Calculated properties

elemental rhodium (Fm3̄m), cleavage through a sheet of W on Rh sites in the (111) plane, W coverage 4.0 atoms nm⁻² or 1 per 4 primitive 1×1 cells, no net cell charge, cleavage through a 2.19 Å interlayer gap
functional: RPBE on rescaled r2SCAN geometries
remark: not checked against measurements; may be of another magnetic state
change in rigid work of separation per W atom relative to the pure crystal: 0.81 eV
ideal cleavage strength (rigid separation, estimated at the opening where the r2SCAN stress peaks): 32.7 GPa
peak traction change Δσ_max/σ_max,0 relative to the pure crystal (estimated at the r²SCAN peak opening): 9.7 %